Relaxed structures from a DFT study of the reaction O-H* + Ta(OMe)5 → O-Ta(OMe)4* + MeOH (first ligand exchange) on α-cristobalite SiO2(101) with 4.9 single silanols per nm²

They can include metastable forms, forms that only their symmetry keeps from distorting, and reference structures, such as a clean host or a free molecule. Many lattices were held, and may come from another functional. Learned potentials proposed many of the starting structures, and made any amorphous part.

A slab (4 C, 27 H, 68 O, 32 Si and 1 Ta atoms), relaxed in r2SCAN+rVV10 with the first 40 atoms held:
132
Lattice="12.8567 0 0 -2.0524 12.6918 0 0 0 27.5" pbc="T T F"
H 7.08 2.814 6
H 3.353 5.987 6
H -0.375 9.16 6
H 8.755 12.333 6
H 1.73 0.184 6.474
H 10.859 3.357 6.474
H 7.132 6.53 6.474
H 3.405 9.703 6.474
O 5.86 1.102 7.332
O 2.133 4.275 7.332
O 11.262 7.448 7.332
O 7.535 10.621 7.332
Si 6.589 2.542 7.355
Si 2.862 5.715 7.355
Si -0.866 8.888 7.355
Si 8.264 12.061 7.355
Si 2.254 0.295 7.843
O 9.267 0.518 7.773
Si 11.383 3.467 7.843
O 5.539 3.691 7.773
Si 7.656 6.64 7.843
O 1.812 6.864 7.773
Si 3.929 9.813 7.843
O 10.941 10.037 7.773
O 0 2.816 7.898
O 9.129 5.989 7.898
O 5.402 9.162 7.898
O 1.675 12.335 7.898
Si 5.232 0.017 8.345
O 2.383 1.84 8.29
Si 1.505 3.19 8.345
O 11.512 5.013 8.29
Si 10.634 6.363 8.345
O 7.785 8.186 8.29
Si 6.907 9.536 8.345
O 4.058 11.358 8.29
O 7.806 2.577 8.414
O 4.078 5.75 8.414
O 0.351 8.923 8.414
O 9.481 12.096 8.414
Si 1.645 8.062 8.845
Si 9.106 1.718 8.857
O 10.408 2.675 8.867
Si 5.377 4.895 8.86
O 6.684 5.845 8.865
O 2.952 9.015 8.869
Si 10.784 11.239 8.851
O -0.774 12.198 8.864
O 5.245 0.673 9.819
O 1.531 3.84 9.818
O 10.638 6.994 9.831
O 6.954 10.167 9.829
O 1.386 7.449 10.314
O 10.619 10.657 10.348
O 8.929 1.138 10.362
O 5.181 4.367 10.377
O 0.061 2.179 11.223
O 5.523 8.453 11.205
O 1.748 11.697 11.226
Si 4.579 0.423 11.265
Si 0.852 3.593 11.253
O 9.221 5.331 11.29
Si 9.994 6.758 11.289
Si 6.299 9.871 11.269
O 3.584 1.634 11.633
O -0.168 4.799 11.585
O 8.979 7.964 11.641
O 5.253 11.067 11.603
Si 1.918 7.659 11.824
Si 9.402 1.338 11.901
Si 5.644 4.562 11.921
Si -1.749 10.885 11.877
O 3.387 7.013 11.972
O 7.114 3.936 12.144
O -0.285 10.262 12.148
O 10.882 0.756 12.169
O 2.081 9.228 12.155
O -1.633 12.456 12.232
O 9.468 2.898 12.302
Si 4.887 7.481 12.349
O 5.781 0.415 12.357
Si 12.437 1.134 12.373
O 2.005 3.612 12.383
Si 8.66 4.295 12.411
O 5.756 6.114 12.371
O 11.17 6.788 12.399
O 7.437 9.909 12.417
Si 1.281 10.617 12.351
Si -0.377 5.91 12.748
Si 5.024 12.228 12.694
O 8.363 0.5 12.839
Si 3.324 2.761 12.779
O 0.901 6.903 12.834
Si 8.8 9.102 12.789
O 10.039 10.138 12.829
O 4.601 3.755 12.86
O -0.155 1.812 13.835
O 4.985 8.275 13.755
O 1.656 11.225 13.79
O 8.834 4.95 13.889
H 0.773 1.804 14.125
O 4.669 11.451 14.132
O 2.948 2.085 14.197
H 9.742 5.08 14.198
O -0.701 5.178 14.166
H 4.173 8.629 14.213
H 5.096 10.579 14.203
H -0.38 4.274 14.277
O 8.707 8.458 14.27
H 8.193 7.65 14.37
H 3.603 1.453 14.595
O 4.844 0.566 15.23
H 6.815 1.224 15.188
O 3.126 9.384 15.213
H 5.572 2.49 15.273
H -0.485 10.592 15.307
Ta 2.666 11.314 15.458
C 5.845 1.49 15.623
H 2.828 7.488 15.956
C -0.274 11.119 16.243
H -0.651 12.144 16.171
C 3.131 8.477 16.314
O 1.122 11.144 16.494
H 5.947 11.581 16.614
H 5.943 1.5 16.714
H 4.135 8.401 16.747
O 3.914 11.398 16.88
H 2.432 8.797 17.094
H -0.77 10.609 17.071
C 5.214 11.334 17.391
H 5.426 10.328 17.768
H 5.326 12.045 18.216

A slab (4 C, 27 H, 68 O, 32 Si and 1 Ta atoms), relaxed in r2SCAN+rVV10 with the first 40 atoms held:
132
Lattice="12.8567 0 0 -2.0524 12.6918 0 0 0 27.5" pbc="T T F"
H 7.08 2.814 6
H 3.353 5.987 6
H -0.375 9.16 6
H 8.755 12.333 6
H 1.73 0.184 6.474
H 10.859 3.357 6.474
H 7.132 6.53 6.474
H 3.405 9.703 6.474
O 5.86 1.102 7.332
O 2.133 4.275 7.332
O 11.262 7.448 7.332
O 7.535 10.621 7.332
Si 6.589 2.542 7.355
Si 2.862 5.715 7.355
Si -0.866 8.888 7.355
Si 8.264 12.061 7.355
Si 2.254 0.295 7.843
O 9.267 0.518 7.773
Si 11.383 3.467 7.843
O 5.539 3.691 7.773
Si 7.656 6.64 7.843
O 1.812 6.864 7.773
Si 3.929 9.813 7.843
O 10.941 10.037 7.773
O 0 2.816 7.898
O 9.129 5.989 7.898
O 5.402 9.162 7.898
O 1.675 12.335 7.898
Si 5.232 0.017 8.345
O 2.383 1.84 8.29
Si 1.505 3.19 8.345
O 11.512 5.013 8.29
Si 10.634 6.363 8.345
O 7.785 8.186 8.29
Si 6.907 9.536 8.345
O 4.058 11.358 8.29
O 7.806 2.577 8.414
O 4.078 5.75 8.414
O 0.351 8.923 8.414
O 9.481 12.096 8.414
Si 9.106 1.717 8.86
O 10.407 2.675 8.866
Si 5.378 4.893 8.854
O 6.681 5.848 8.865
Si 1.652 8.064 8.854
O 2.953 9.023 8.864
Si 10.781 11.238 8.853
O -0.776 12.196 8.865
O 5.221 0.684 9.813
O 1.507 3.841 9.817
O 10.65 6.999 9.827
O 6.935 10.203 9.812
O 1.477 7.47 10.346
O 10.592 10.651 10.348
O 8.927 1.146 10.37
O 5.192 4.329 10.358
O 5.453 8.532 11.177
Si 6.243 9.944 11.237
O 1.675 11.773 11.247
Si 4.538 0.481 11.26
O 0.023 2.219 11.262
Si 0.819 3.632 11.255
O 9.182 5.353 11.261
Si 9.968 6.772 11.265
O 3.563 1.718 11.605
O -0.188 4.859 11.565
O 8.949 7.988 11.578
O 5.208 11.138 11.575
Si 9.373 1.357 11.918
Si 5.639 4.569 11.897
Si 1.926 7.746 11.882
Si 11.059 10.886 11.884
O 10.848 0.781 12.215
O 7.103 3.956 12.186
O 5.773 6.141 12.247
O 3.397 7.148 12.182
O 2.042 9.324 12.169
O -0.334 10.283 12.167
O -1.694 12.46 12.222
O 5.747 0.485 12.341
O 9.453 2.923 12.299
Si 12.408 1.154 12.401
O 1.974 3.68 12.381
Si 8.654 4.321 12.405
O 11.117 6.816 12.405
Si 4.951 7.523 12.353
O 7.395 9.971 12.374
Si 1.219 10.698 12.384
Si -0.4 5.965 12.734
Si 8.722 9.112 12.725
Si 4.968 12.271 12.7
Si 3.293 2.823 12.771
O 0.861 6.973 12.829
O 9.988 10.111 12.83
O 8.318 0.535 12.851
O 4.57 3.825 12.853
O 5.255 8.262 13.778
O 1.549 11.336 13.816
O -0.15 1.797 13.867
O 8.904 5.012 13.864
H 0.787 1.807 14.131
O -0.739 5.227 14.148
H 6.179 8.223 14.073
O 8.359 8.382 14.14
H 4.78 10.519 14.107
O 4.586 11.475 14.111
O 2.916 2.143 14.182
H 9.82 4.983 14.177
H -0.295 4.393 14.338
H 8.724 7.501 14.289
H 3.606 1.542 14.594
H 6.836 1.272 15.141
H 5.656 2.598 15.088
O 4.834 0.714 15.164
O 2.955 9.586 15.344
H -0.621 10.916 15.361
C 5.865 1.613 15.52
Ta 2.556 11.465 15.497
H 3.364 7.641 15.835
H -0.727 12.528 16.114
C 3.5 8.648 16.241
C -0.393 11.496 16.261
H 4.574 8.813 16.381
O 0.995 11.475 16.53
H 5.933 1.705 16.609
H 5.833 11.887 16.646
O 3.811 11.616 16.91
H -0.924 11.067 17.115
H 3.006 8.711 17.219
C 5.104 11.671 17.437
H 5.366 10.716 17.906
H 5.166 12.459 18.195

A slab (4 C, 27 H, 68 O, 32 Si and 1 Ta atoms), relaxed in r2SCAN+rVV10 with the first 40 atoms held:
132
Lattice="12.8567 0 0 -2.0524 12.6918 0 0 0 27.5" pbc="T T F"
H 7.08 2.814 6
H 3.353 5.987 6
H -0.375 9.16 6
H 8.755 12.333 6
H 1.73 0.184 6.474
H 10.859 3.357 6.474
H 7.132 6.53 6.474
H 3.405 9.703 6.474
O 5.86 1.102 7.332
O 2.133 4.275 7.332
O 11.262 7.448 7.332
O 7.535 10.621 7.332
Si 6.589 2.542 7.355
Si 2.862 5.715 7.355
Si -0.866 8.888 7.355
Si 8.264 12.061 7.355
Si 2.254 0.295 7.843
O 9.267 0.518 7.773
Si 11.383 3.467 7.843
O 5.539 3.691 7.773
Si 7.656 6.64 7.843
O 1.812 6.864 7.773
Si 3.929 9.813 7.843
O 10.941 10.037 7.773
O 0 2.816 7.898
O 9.129 5.989 7.898
O 5.402 9.162 7.898
O 1.675 12.335 7.898
Si 5.232 0.017 8.345
O 2.383 1.84 8.29
Si 1.505 3.19 8.345
O 11.512 5.013 8.29
Si 10.634 6.363 8.345
O 7.785 8.186 8.29
Si 6.907 9.536 8.345
O 4.058 11.358 8.29
O 7.806 2.577 8.414
O 4.078 5.75 8.414
O 0.351 8.923 8.414
O 9.481 12.096 8.414
Si 9.106 1.718 8.86
O 10.407 2.675 8.867
Si 5.378 4.892 8.854
O 6.681 5.848 8.866
Si 1.653 8.063 8.854
O 2.953 9.023 8.864
Si 10.78 11.238 8.852
O -0.776 12.195 8.865
O 5.227 0.69 9.811
O 1.507 3.837 9.82
O 10.65 6.999 9.827
O 6.932 10.199 9.814
O 1.485 7.468 10.348
O 10.58 10.652 10.345
O 8.927 1.147 10.369
O 5.189 4.325 10.356
O 5.452 8.531 11.193
Si 6.242 9.944 11.241
O 1.671 11.769 11.212
Si 4.533 0.478 11.252
O 0.016 2.219 11.266
Si 0.82 3.628 11.259
O 9.182 5.351 11.258
Si 9.967 6.771 11.265
O 3.554 1.71 11.603
O -0.182 4.86 11.57
O 8.948 7.986 11.578
O 5.208 11.14 11.575
Si 9.368 1.356 11.919
Si 5.637 4.561 11.896
Si 1.929 7.751 11.884
Si 11.052 10.885 11.878
O -0.339 10.279 12.145
O 10.842 0.777 12.218
O 7.104 3.95 12.18
O 5.769 6.132 12.246
O 3.397 7.155 12.204
O 2.039 9.33 12.162
O -1.699 12.458 12.223
O 5.731 0.477 12.346
O 9.454 2.923 12.3
Si 12.402 1.151 12.403
O 1.974 3.671 12.386
Si 8.654 4.32 12.401
O 11.116 6.814 12.406
Si 4.955 7.519 12.368
O 7.396 9.972 12.376
Si 1.211 10.704 12.358
Si -0.398 5.969 12.735
Si 8.721 9.11 12.725
Si 4.96 12.271 12.701
O 8.305 0.541 12.848
Si 3.294 2.813 12.773
O 0.859 6.983 12.831
O 9.989 10.108 12.831
O 4.574 3.81 12.853
O 5.276 8.241 13.798
O 1.528 11.369 13.778
O -0.156 1.792 13.87
O 8.898 5.013 13.86
H 0.781 1.799 14.134
H 6.208 8.213 14.072
O 8.359 8.379 14.14
H 4.785 10.527 14.127
O 4.569 11.478 14.107
O 2.919 2.134 14.185
H 9.812 4.981 14.179
O -0.728 5.235 14.154
H -0.291 4.394 14.334
H 8.719 7.495 14.285
H 3.598 1.531 14.607
H 6.444 1.814 14.675
O 2.94 9.567 15.241
O 4.801 0.69 15.252
H -0.661 10.942 15.315
Ta 2.526 11.434 15.474
C 5.837 1.601 15.564
H 5.4 2.543 15.909
H 3.902 7.862 15.864
H 2.128 7.838 15.995
C 3.022 8.462 16.112
C -0.423 11.401 16.28
H -0.779 12.436 16.281
H 6.476 1.189 16.352
O 0.973 11.379 16.51
H 5.254 10.02 16.697
O 3.812 11.487 16.884
H 5.86 11.681 16.896
H -0.922 10.849 17.08
H 3.085 8.784 17.16
C 5.077 10.978 17.204
H 5.151 10.822 18.285

A slab (4 C, 27 H, 68 O, 32 Si and 1 Ta atoms), relaxed in r2SCAN+rVV10 with the first 40 atoms held:
132
Lattice="12.8567 0 0 -2.0524 12.6918 0 0 0 27.5" pbc="T T F"
H 7.08 2.814 6
H 3.353 5.987 6
H -0.375 9.16 6
H 8.755 12.333 6
H 1.73 0.184 6.474
H 10.859 3.357 6.474
H 7.132 6.53 6.474
H 3.405 9.703 6.474
O 5.86 1.102 7.332
O 2.133 4.275 7.332
O 11.262 7.448 7.332
O 7.535 10.621 7.332
Si 6.589 2.542 7.355
Si 2.862 5.715 7.355
Si -0.866 8.888 7.355
Si 8.264 12.061 7.355
Si 2.254 0.294 7.843
O 9.266 0.518 7.774
Si 11.383 3.467 7.843
O 5.539 3.691 7.774
Si 7.656 6.64 7.843
O 1.812 6.864 7.774
Si 3.929 9.813 7.843
O 10.942 10.037 7.774
O 0 2.816 7.898
O 9.129 5.989 7.898
O 5.402 9.162 7.898
O 1.675 12.335 7.898
Si 5.232 0.017 8.345
O 2.383 1.84 8.29
Si 1.505 3.19 8.345
O 11.512 5.013 8.29
Si 10.634 6.363 8.345
O 7.785 8.186 8.29
Si 6.907 9.536 8.345
O 4.058 11.358 8.29
O 7.806 2.577 8.414
O 4.078 5.75 8.414
O 0.351 8.923 8.414
O 9.48 12.096 8.414
Si 10.778 11.239 8.844
Si 9.103 1.717 8.853
O 10.408 2.672 8.866
Si 5.378 4.894 8.853
O 6.683 5.846 8.868
Si 1.649 8.069 8.861
O 2.959 9.015 8.866
O -0.773 12.192 8.868
O 5.261 0.65 9.829
O 1.562 3.817 9.831
O 10.647 6.984 9.838
O 6.964 10.152 9.829
O 8.888 1.133 10.342
O 10.555 10.649 10.327
O 5.172 4.338 10.359
O 1.427 7.557 10.381
O 0.076 2.145 11.206
O 1.848 11.594 11.242
Si 4.65 0.334 11.283
Si 0.887 3.541 11.265
O 9.241 5.306 11.288
Si 10.015 6.73 11.302
O 5.506 8.482 11.256
Si 6.311 9.89 11.275
O -0.108 4.758 11.611
O 5.296 11.102 11.586
O 3.579 1.496 11.657
O 8.997 7.927 11.672
Si 11.085 10.852 11.838
Si 9.412 1.314 11.864
Si 5.675 4.521 11.889
Si 1.926 7.71 11.918
O 10.887 0.686 12.029
O -0.301 10.213 12.003
O 7.14 3.888 12.091
O 3.403 7.078 12.059
O -1.633 12.415 12.225
Si 12.419 1.091 12.333
O 9.525 2.875 12.262
O 5.751 6.066 12.345
O 5.822 0.388 12.389
O 2.05 3.507 12.4
Si 8.685 4.249 12.39
O 11.195 6.728 12.41
Si 4.938 7.463 12.387
O 2.031 9.245 12.432
O 7.459 9.896 12.409
Si 1.206 10.643 12.396
Si 3.39 2.677 12.723
O 8.398 0.519 12.841
O 4.64 3.687 12.829
Si -0.346 5.863 12.772
Si 8.802 9.08 12.802
O 10.066 10.085 12.824
Si 5.084 12.198 12.757
O 0.914 6.875 12.868
O -0.223 1.78 13.787
O 1.283 11.444 13.795
O 8.798 4.868 13.885
O 5.165 8.098 13.865
H 4.983 9.038 14.007
O 4.852 11.386 14.14
O 3.208 1.915 14.19
H -0.437 4.161 14.217
O -0.63 5.108 14.186
H 9.678 5.09 14.214
O 8.686 8.475 14.297
H 0.377 1.261 14.386
H 7.887 7.976 14.498
H 6.014 1.996 14.715
H 4.179 11.81 14.721
H -1.34 10.805 14.903
H 3.182 2.476 14.979
H 10.198 11.985 15.006
O 1.283 0.106 15.202
O 5.131 0.256 15.402
H 1.283 9.33 15.38
C -1.678 11.716 15.409
Ta 1.18 12.548 15.418
C 5.933 1.399 15.631
H 6.936 1.082 15.933
H 5.49 2.005 16.429
C 1.193 9.641 16.427
O 1.113 11.05 16.515
H -1.779 11.508 16.48
O 3.098 1.224 16.788
H 0.292 9.201 16.863
H 2.068 9.297 16.984
H 1.1 1.637 17.114
C 2.068 1.688 17.628
H 2.265 2.723 17.926
H 2.016 1.071 18.532

A slab (4 C, 27 H, 68 O, 32 Si and 1 Ta atoms), relaxed in r2SCAN+rVV10 with the first 40 atoms held:
132
Lattice="12.8567 0 0 -2.0524 12.6918 0 0 0 27.5" pbc="T T F"
H 7.08 2.814 6
H 3.353 5.987 6
H -0.375 9.16 6
H 8.755 12.333 6
H 1.73 0.184 6.474
H 10.859 3.357 6.474
H 7.132 6.53 6.474
H 3.405 9.703 6.474
O 5.86 1.102 7.332
O 2.133 4.275 7.332
O 11.262 7.448 7.332
O 7.535 10.621 7.332
Si 6.589 2.542 7.355
Si 2.862 5.715 7.355
Si -0.866 8.888 7.355
Si 8.264 12.061 7.355
Si 2.254 0.294 7.843
O 9.266 0.518 7.774
Si 11.383 3.467 7.843
O 5.539 3.691 7.774
Si 7.656 6.64 7.843
O 1.812 6.864 7.774
Si 3.929 9.813 7.843
O 10.942 10.037 7.774
O 0 2.816 7.898
O 9.129 5.989 7.898
O 5.402 9.162 7.898
O 1.675 12.335 7.898
Si 5.232 0.017 8.345
O 2.383 1.84 8.29
Si 1.505 3.19 8.345
O 11.512 5.013 8.29
Si 10.634 6.363 8.345
O 7.785 8.186 8.29
Si 6.907 9.536 8.345
O 4.058 11.358 8.29
O 7.806 2.577 8.414
O 4.078 5.75 8.414
O 0.351 8.923 8.414
O 9.48 12.096 8.414
Si 9.109 1.721 8.847
Si 1.645 8.065 8.849
O 10.409 2.678 8.865
Si 5.377 4.892 8.858
O 6.681 5.847 8.867
O 2.954 9.014 8.869
Si 10.78 11.239 8.851
O -0.772 12.193 8.866
O 5.276 0.642 9.83
O 1.556 3.838 9.82
O 10.659 7.001 9.826
O 6.908 10.145 9.844
O 8.943 1.134 10.341
O 1.39 7.488 10.336
O 10.578 10.674 10.349
O 5.179 4.329 10.361
O 0.131 2.133 11.205
Si 4.638 0.364 11.282
Si 0.899 3.558 11.259
O 9.199 5.361 11.26
Si 10.01 6.762 11.281
O 5.491 8.496 11.329
Si 6.292 9.905 11.318
O 1.823 11.628 11.255
O 3.591 1.551 11.616
O -0.138 4.742 11.607
O 9.016 7.982 11.63
O 5.293 11.122 11.687
Si 9.448 1.376 11.859
Si 5.673 4.502 11.897
Si 1.93 7.635 11.851
Si -1.743 10.866 11.866
O 3.399 6.985 11.962
O -0.276 10.221 12.033
O 10.915 0.746 12.111
O 7.149 3.88 12.092
O 9.569 2.945 12.212
O 5.776 6.056 12.331
O 2.084 9.186 12.293
O -1.602 12.429 12.262
O 5.8 0.412 12.404
Si 12.464 1.11 12.353
O 2.058 3.562 12.39
Si 8.685 4.29 12.367
O 11.187 6.744 12.391
Si 4.9 7.414 12.39
O 7.48 9.925 12.415
Si 1.262 10.58 12.364
Si 3.37 2.685 12.749
O 8.399 0.625 12.824
O 4.645 3.675 12.845
Si -0.366 5.863 12.755
O 0.914 6.853 12.843
Si 8.823 9.101 12.791
Si 5.097 12.289 12.797
O 10.08 10.116 12.851
O -0.178 1.817 13.812
O 1.454 11.24 13.837
O 8.821 4.91 13.861
O 5.002 7.989 13.9
H 0.731 1.787 14.148
O 3.023 1.956 14.171
H -0.451 4.201 14.245
O -0.689 5.135 14.175
H 9.714 5.1 14.177
H 4.437 8.736 14.176
H 3.341 1.05 14.276
O 8.713 8.437 14.263
O 4.935 11.684 14.27
H 8.015 7.789 14.401
H 2.153 10.795 14.366
H 7.448 11.544 14.678
H 6.138 1.488 14.85
H 1.931 8.397 15.155
O 3.38 9.852 15.256
C 7.634 11.324 15.734
H 8.323 10.482 15.812
C 6.004 1.515 15.936
C 2.596 8.842 15.901
Ta 4.573 11.191 16.115
H 5.079 2.046 16.168
H 8.069 12.205 16.214
H 3.245 8.061 16.305
H 6.847 2.044 16.389
O 6.42 10.986 16.39
O 5.919 0.202 16.468
H 1.995 9.272 16.707
O 4.143 10.463 17.798
H 3.616 8.778 18.848
C 4.093 9.752 18.998
H 5.107 9.595 19.379
H 3.516 10.315 19.739
